According to MACE-MPA-0 (machine-learned potential), MnFe<sub>2</sub>Co [P-6m2] has a C44 of 51.97 GPa, a ν<sub>H</sub> of 0.308, an aggregate compressional wave velocity V<sub>P</sub> of 5.329 km/s, a polycrystalline transverse sound velocity of 2.806 km/s and an elastic-constant Debye temperature T<sub>D</sub> of 420.1 K. According to DFT (PBE), In<sub>3</sub>Cu<sub>5</sub>O<sub>4</sub> [Pm] has a theoretical minimum direct band gap of 0.145 eV. According to DFT (PBE), K<sub>2</sub>TaNbS<sub>6</sub> [Fm-3m] has a cell parameter a of 9.736 Å, a crystallographic density D<sub>x</sub> of 3.918 g/cm3 and a mean NN distance of 2.633 Å. At the GW (G0W0 from PBE) level, zinc(II) chloride (ZnCl<sub>2</sub>) [R-3m] shows a theoretical energy band gap of 6.26 eV. According to SCAN, a nanosheet of ZrSnSe<sub>4</sub> (biaxially strained in plane by -1.5%) has a work function of 6.04 eV. At the DFT (PBEsol) level, Sn<sub>2</sub>TiSiO<sub>8</sub> [Cmm2] shows a crystallographic density D<sub>x</sub> of 5.774 g/cm3, a mean NN distance of 1.886 Å, a cell parameter a of 6.463 Å, a cell length b of 6.491 Å, a c lattice constant of 6.051 Å and a mean distance between the titanium site and the 6 closest atoms of 1.963 Å. According to DFT (PBEsol), Cu<sub>3</sub>Zn<sub>2</sub>Al<sub>5</sub> [Cm] (under uniaxial strain of -1.2% in the [001] direction) has a V/N of 14.5 Å³/atom. According to HSE06@PBE, a nanosheet of SnSiS<sub>2</sub>Se<sub>2</sub> has a theoretical energy band gap of 0.96 eV. At the revPBE+D3 level, InAl5Sb6 [P3m1] shows a theoretical minimum direct band gap of 0.972 eV. At the DFT (PBEsol) level, Hg<sub>3</sub>S<sub>2</sub>Se [I-4m2] (remark: without LO-TO splitting) shows a maximum zone-center phonon frequency (no LO-TO splitting) of 257 cm-1. At the MACE-MPA-0 (machine-learned potential) level, GaBNSb [P3m1] (remark: without LO-TO splitting) shows a maximum zone-center phonon frequency (no LO-TO splitting) of 596 cm-1. According to SevenNet-0 (machine-learned potential), ordered Zr<sub>0.5</sub>Hf<sub>0.5</sub>Se<sub>2</sub> [P4/mmm] has a heat of formation of -1.16 eV atom⁻¹. At the DFT-LDA level, PdTl<sub>2</sub>Si<sub>2</sub> [P-3m1] shows a V/N of 21.0 Å³/atom. According to SevenNet-l3i5 (machine-learned potential), MgCoO<sub>2</sub> [R-3m] (P = 6 GPa) has a V/N of 9.3 Å³/atom. According to PBE+D3(BJ), Sn<sub>3</sub>SSe<sub>5</sub> [R3] has an average electron effective mass of 0.28 m_0. At the DFT-LDA level, ordered Si<sub>0.5</sub>Ge<sub>0.5</sub> [P3m1] (remark: doubtful: the gap is so narrow that the bands may be inverted) shows an average electron effective mass of 0.24 m_0. According to SevenNet-l3i5 (machine-learned potential), IrCo<sub>2</sub> [P-3m1] (under biaxial strain of -0.8% in the (0001) plane) has a V/N of 12.3 Å³/atom. According to DFT (PBE), Rb2Li2TeSe3 [P3m1] (at 0.5 GPa) has a theoretical minimum direct band gap of 0.674 eV. At the PW91 level, PbHgS<sub>2</sub> [R-3m] (remark: doubtful: the gap is so narrow that the bands may be crossed or inverted) shows a theoretical energy band gap of 0.10 eV. According to vdW-DF-cx, Fe<sub>2</sub>CoNi [Fm-3m] (P = 3 GPa) has a net spin moment of 1.95 Bohr magnetons per atom. At the PET-OMat-S+D3(BJ) (machine-learned potential) level, ordered Ga<sub>0.5</sub>Al<sub>0.5</sub>Sb [P3m1] (under uniaxial strain of +1.5% in the [1-100] direction, other dimensions fixed) (remark: without LO-TO splitting) shows a maximum zone-center phonon frequency (no LO-TO splitting) of 314 cm-1. According to DFT-LDA, B<sub>6</sub>N<sub>5</sub>As [R32] (P = 4.5 GPa) has an average electron effective mass of 0.62 m_0. According to DFT (PBEsol), Mo<sub>2</sub>SbS<sub>2</sub> [P2<sub>1</sub>/m] (under biaxial strain of -3% in the (001) plane) has a density of states within about 0.2 eV of the Fermi energy of 0.332 states/eV per atom, an elastic strain energy of 21.47 meV/atom and an average in-plane stress (tensile positive) of -6.235 GPa. At the RPBE level, Bi2Sr2CaCu2O8 [I4/mmm] (remark: doubtful) shows a density of states within about 0.4 eV of the Fermi energy of 0.163 states/eV per atom. At the DFT (r2SCAN) level, a nanosheet of boron nitride (BN) (biaxially strained in plane by -1.5%) shows an electron affinity (EA) of 0.79 eV. At the SevenNet-l3i5 (machine-learned potential) level, ordered HgS<sub>0.5</sub>Se<sub>0.5</sub> [P4/nmm] shows a bulk modulus B<sub>0</sub> of 52 GPa. At the DFT (PBEsol) level, Al5InGa2Sb2As6 [Pm] shows a theoretical minimum direct band gap of 0.558 eV. At the MACE-MPA-0+D3(BJ) (machine-learned potential) level, Mg<sub>2</sub>Cd<sub>2</sub>CaZnSe<sub>6</sub> [Cm] shows a lowest q = 0 optical phonon frequency ν<sub>opt</sub> (minus sign if imaginary) of 23.43 cm-1. At the MACE-MPA-0+D3(BJ) (machine-learned potential) level, CaZrO<sub>2</sub>I<sub>2</sub> [P4mm] (P = 0.5 GPa) shows a V/N of 21.7 Å³/atom. According to DFT-LDA, SrPd<sub>2</sub>AsBi [I4mm] (remark: doubtful: it includes the strain energy of another functional's geometry) has a heat of formation of -0.66 eV atom⁻¹. At the PET-OMat-S (machine-learned potential) level, ReNb [Pm-3m] (P = 4 GPa) shows a G<sub>H</sub> of 131.5 GPa, a VRH Young's modulus of 340.5 GPa, a C11 of 478.4 GPa, a C12 of 176.2 GPa, a C44 of 119.8 GPa and a ν<sub>H</sub> of 0.295. At the PET-OMat-S (machine-learned potential) level, ordered Cd<sub>0.5</sub>Hg<sub>0.5</sub>S [P3m1] (under uniaxial strain of +1% in the [11-20] direction) shows an elastic strain energy of 0.430 meV/atom and a uniaxial stress σ (positive in tension) of 0.494 GPa.